Crystal	Space group	System	Method	Remark	Result
NbSi₂ (niobium disilicide)	No. 180	V_Si–O complex, O coordination: 1 Si, vacancy E_f included, O ref.: H₂O with H₂ evolved, Si ref.: pure element	r²SCAN+rVV10 on rescaled r²SCAN geometries	not checked against measurements	energy of solution ΔE_sol (ZPE not included) 2.86 eV; solution energy with zero-point vibrational energy (ZPVE) evaluated at the r2SCAN level 2.63 eV
an extra Sr atom in amorphous AlN	-	charge 0, mean over cells' lowest sites	r2SCAN meta-GGA	not checked against measurements; a learned potential made the glass; the glass settled further in some cells	solution energy relative to bulk Sr 1.13 eV; solution energy referenced to the isolated Sr atom -0.69 eV
VSi2	P6222	interstitial S, most stable site, S next to 4 Si and 4 V, S taken from H2S with release of H2	RPBE on rescaled r²SCAN geometries	not checked against measurements	energy of solution ΔE_sol (ZPE not included) 5.61 eV; solution energy with zero-point vibrational energy (ZPVE) evaluated at the r2SCAN level 5.54 eV
non-crystalline Zr₂Al₂O₇	-	one Ar atom, lowest-energy solute site in one amorphous cell, centred 2.5 Å from the nearest atom of the solute-free host, minimum solute–host separation r(Ar–O) = 2.64 Å	PBE0-D3(BJ) on r²SCAN+rVV10 geometries	not checked against measurements; a learned potential made the glass	incorporation energy relative to the isolated gas species (negative if bound) 1.07 eV
amorphous GeS2	-	one HF molecule, at one cell's lowest site, centred 3.04 Å from the nearest atom of the undisturbed glass, closest contacts H to S 2.14 Å and H to Ge 3.05 Å	r²SCAN on r²SCAN+rVV10 geometries	not checked against measurements; a learned potential made the glass	incorporation energy relative to the isolated gas species (negative if bound) -0.33 eV
WC (tungsten carbide)	No. 187	platinum on the carbon site	r2SCAN meta-GGA	not checked against measurements	solution energy of Pt relative to bulk Pt and diamond 8.21 eV
Mo₃Si (trimolybdenum silicide)	No. 223	germanium on the silicon site, element-rich limits at μ_i = μ_i(pure element) or where a vacancy formation energy reaches zero, other compounds neglected	RPBE on r²SCAN geometries	not checked against measurements	Ge impurity formation energy in the Mo-rich limit, referenced to bulk Ge -0.52 eV; Ge impurity formation energy in the Si-rich limit, referenced to bulk Ge 0.70 eV
TaSi₂ (tantalum disilicide)	No. 180	V_Ta–Cl complex, Cl adjacent to 5 Si and 1 Ta, including the cost of creating the vacancy, HCl as Cl source with H₂ as by-product, elemental reservoir for the removed Ta	PBEsol on rescaled r²SCAN geometries	not checked against measurements	energy of solution ΔE_sol (ZPE not included) 6.24 eV; solution energy with zero-point vibrational energy (ZPVE) evaluated at the r2SCAN level 6.24 eV
Pt interstitial in a-Ta₃₆Si₁₄N₅₀	-	initially placed in the largest voids and relaxed, averaged over sites	RPBE on r²SCAN geometries	not checked against measurements; a learned potential made the glass; the glass settled further at some sites; an estimate, as the glass settled further at some sites	solution energy relative to bulk Pt 0.50 eV
an extra Rh atom in amorphous Si4O5N2	-	charge +1, Fermi level at mid-gap, mean over cells' lowest sites	PBEsol on r²SCAN geometries	not checked against measurements; a learned potential made the glass; this method may prefer other sites	solution energy relative to bulk Rh 3.16 eV; solution energy referenced to the isolated Rh atom -3.51 eV
Ta₄N₅	No. 87	interstitial hydrogen, preferred site, H chemical potential from H₂(g)	r²SCAN+rVV10 on rescaled r²SCAN geometries	not checked against measurements	energy of solution ΔE_sol (ZPE not included) 1.18 eV; solution energy with zero-point vibrational energy (ZPVE) evaluated at the r2SCAN level 1.35 eV
Pd2Si	P-62m	Bi on Pd's site, the lowest of the inequivalent sites	RPBE on r²SCAN geometries	not checked against measurements	solution energy of Bi relative to bulk Bi and bulk Pd 2.14 eV
Si₅₂N₅₆H₁₆ model of Si-rich a-SiN:H with 13% hydrogen content	-	one NH3 molecule, lowest-energy solute site in one amorphous cell, centred 2.31 Å from the nearest atom of the solute-free host, minimum solute–host separation r(N–Si) = 1.99 Å	r²SCAN on r²SCAN+rVV10 geometries	not checked against measurements; the glass is a bond-switching model; for the intact gas, which may also react with the glass	incorporation energy relative to the isolated gas species (negative if bound) -0.67 eV
W interstitial in hydrogenated amorphous silicon (a-Si:H, 10 at.% H)	-	in charge state +1, E_F = (E_VBM + E_CBM)/2, averaged over the most favourable site per cell	DD-PBE0 on r²SCAN geometries	not checked against measurements; a learned potential made the glass; charge or spin leaves the guest in some cells	solution energy referenced to the isolated W atom -7.67 eV
MoC	P-6m2	Na on Mo's site, rich limits set by the pure elements or spontaneous vacancies, ignoring other compounds	RPBE on r²SCAN geometries	not checked against measurements	Na impurity formation energy in the Mo-rich limit, referenced to bulk Na 5.78 eV; Na impurity formation energy in the C-rich limit, referenced to bulk Na 5.41 eV
Ir interstitial in a-GeO₂	-	in charge state +3, E_F = (E_VBM + E_CBM)/2, averaged over the most favourable site per cell	DD-PBE0 on r²SCAN geometries	not checked against measurements; a learned potential made the glass	solution energy referenced to the isolated Ir atom -2.61 eV
TiC (titanium carbide)	No. 225	lithium on the titanium site	RPBE on r²SCAN geometries	not checked against measurements	solution energy of Li relative to bulk Li and bulk Ti 5.37 eV
TaN (tantalum nitride)	No. 189	germanium on the tantalum site, most stable of the symmetry-inequivalent sites	optB86b-vdW on r²SCAN geometries	not checked against measurements; may not be converged with the cell's size	solution energy of Ge relative to bulk Ge and bulk Ta 3.42 eV
an extra P atom in amorphous Ni60Nb40	-	relaxed from the largest voids, mean over sites	PBEsol on r²SCAN geometries	not checked against measurements; a learned potential made the glass	solution energy relative to bulk P -1.82 eV; E_sol at the TS of the minimum-barrier hop (vs. bulk P) -0.72 eV
an extra Ir atom in amorphous Al2SiO5	-	charge -1, Fermi level at mid-gap, mean over cells' lowest sites	r2SCAN meta-GGA	not checked against measurements; a learned potential made the glass	solution energy relative to bulk Ir 4.51 eV; solution energy referenced to the isolated Ir atom -2.59 eV
W₂C (ditungsten carbide)	No. 162	iron on the tungsten site, element-rich limits at μ_i = μ_i(pure element) or where a vacancy formation energy reaches zero, other compounds neglected	RPBE on r²SCAN geometries	not checked against measurements	Fe impurity formation energy in the W-rich limit, referenced to bulk Fe 0.43 eV; Fe impurity formation energy in the C-rich limit, referenced to bulk Fe 0.38 eV
amorphous MgSiO3	-	one He atom, at one cell's lowest site, centred 2.64 Å from the nearest atom of the undisturbed glass, closest contact He to O 2.67 Å	r²SCAN on r²SCAN+rVV10 geometries	not checked against measurements; a learned potential made the glass	incorporation energy relative to the isolated gas species (negative if bound) 0.07 eV
AuAl2	Fm-3m	Ga on Al's site	RPBE on r²SCAN geometries	not checked against measurements	solution energy of Ga relative to bulk Ga and bulk Al 0.35 eV
IrSi (iridium monosilicide)	No. 62	lanthanum on the silicon site	RPBE on r²SCAN geometries	not checked against measurements; may not be converged with the cell's size	solution energy of La relative to bulk La and bulk Si 2.86 eV